Computed values

According to DFT (PBEsol), TiTa4Fe5 in P4/mmm (-2.4% biaxial strain in the (001) plane) has a volume of 13.3 Å³/atom. At the DFT (PBEsol) level, LiB in P6$_3$/mmc, No. 194 shows a volume of 10.6 Å³/atom. At the HSE06 hybrid DFT level, Ce2PdPt5Al4 in Cmmm (remark: doubtful) shows a volume of 17.9 Å³/atom. At the r2SCAN meta-GGA level, wurtzite-kesterite Ag$_2$ZnSiS$_4$ (+1.5% uniaxial strain along [010]) shows a volume of 20.9 Å³/atom. At the r2SCAN meta-GGA level, TiRuNi$_3$Al$_3$ in Amm2, No. 38 shows a volume of 12.6 Å³/atom. At the r2SCAN meta-GGA level, AlGaN$_2$ in P3m1, No. 156 (P3m1 order with 25% unlike pairs) shows a volume of 10.9 Å³/atom. At the HSE06 hybrid DFT level, Na$_2$LaYS$_4$ in I-4m2, No. 119 shows a volume of 23.9 Å³/atom. At the r2SCAN meta-GGA level, Nb$_5$Pt$_2$ in I4/mmm, No. 139 shows a volume of 17.4 Å³/atom.